{"compound": "interstitial H in amorphous In-Ga-Zn-O with an In:Ga:Zn atomic ratio of 2:2:1", "system": "independent structural model 7 with 168 atoms", "method": "r²SCAN", "remark": "a learned potential made the glass; not checked against measurements", "all-O-site mean energy relative to the global minimum found, q = +1 [eV]": 0.81, "standard deviation of the O-site energies, all sites, +1 charge state [eV]": 0.36}
{"compound": "reaction Ti(CH3)Cl3* + Si* → Ti(CH3)Cl2* + SiCl* on Si-terminated C54-TiSi2(111)", "method": "rev-vdW-DF2", "remark": "this method missed its lab check; the surface itself rearranges; the barrier may be too low, as DFT didn't follow the whole path", "activation energy relative to the separately adsorbed reactants [eV]": 0.54}